First-principles data

Compound & Symmetry & System & Theory & Result \\
\hline
WSiC$_{2}$ & P3m1, trigonal & neutral Si monovacancy (V$_{Si}$) (site 1 of 2), 32-atom supercell, referenced to the pure elements & PBEsol & E$_{f}$ 6.0 eV \\
CaF2-type NiSi$_{2}$ & - & (111) surface, slab thickness = 15.6 Å & RPBE & density of states within about 0.2 eV of the Fermi energy 0.315 states/eV per atom \\